Simulation summary

Q: What does r2SCAN give for a Ga atom (bonded to 4 O; 3.78 Å from the defect) at an O vacancy with one H 2.3 Å away (charge -1; as H on metal; the missing O was bonded to 1 Ga and 3 Zn; the metals nearest to the vacant site are Zn at 1.3 Å, Ga at 1.5 Å, Zn at 2.0 Å, Zn at 2.4 Å and Zn at 3.5 Å) in amorphous Ga-Zn oxide (Ga:Zn = 1:5) (remark: not checked against measurements; a learned potential made the glass; metals trap two of the electrons, and in HSE06 such forms are almost never as stable as charge +1; without the cell's charged background, about 0.2 eV higher per unit of positive charge; with the core hole its sign may differ)?
A: The initial-state Ga 1s core-level shift (CLS) from the mean Ga binding energy in the defect-free film is 0.15 eV and the initial-state ΔBE(Ga 1s) vs. the same atom without the defect is 0.23 eV.